formula; space group; functional; magnetic moment [μB per atom]
PdPt2I6; Pnnm; r2SCAN+rVV10; 0.0